Simulation summary

compound  symmetry  system  theory  volume per atom [Å3/atom]
Mg2HgZnTe4  P3m1  -  WC  32
CsRbNa2Cd2O4  C2  biaxial ε∥ = +1.2%, (001) plane  r2SCAN  19
NaBrF6  R-3m  -  r2SCAN  15
SrSn2Sb2  R-3m  -  LDA  31